DFT results

| Formula | Space group | System | Theory | Remark | Result |
|---|---|---|---|---|---|
| trigonal Zr2NTe2 | P-3m1 | - | r²SCAN | - | mean ε2 of the transitions between bands from 800 to 2500 nm 21.4; mean absorption of a small sphere in water from 700 to 1350 nm 5.2 μm² per μm³; mean absorption of a small sphere in water from 400 to 700 nm 17.2 μm² per μm³ |
| YAgTe2 | P3m1 | - | HSE06 | - | formation energy -1.12 eV per atom |
| orthorhombic CoMn2N3 | Imm2 | - | r²SCAN | - | width of the hyperbolic range of photon energy 0.00 eV; chroma C* 4; lightness L* 75; redness a* 0.00; yellowness b* -4; least plasma energy over polarisations 2.86 eV |
| tetragonal Be2SnGeP4 | I-4 | - | derived from AMSET without the carriers' screening of phonons (r2SCAN's bands fitted to HSE06's, with spin-orbit coupling), and from the phonons' Boltzmann equation (r2SCAN) | - | peak figure of merit with electrons at 900 K for the lattice scaled from 300 K 0.32 |
| TiTaO4 | Cmm2 | - | r²SCAN | the magnetic order is undecided | net magnetic moment 0.10 μB per atom |
| tetragonal Er2Au2Sn | P42/mnm | - | linear response in r2SCAN | - | electron-phonon coupling λ 0.39 |
| trigonal Ti6Ge2N9 | P-3m1 | (0001) surface | r²SCAN | - | surface energy 0.03 J/m² |
| tetragonal NaLiCa4Sb2O2 | I4/mmm | (110) surface | r2SCAN+rVV10 | may be polar | surface energy 1.09 J/m² |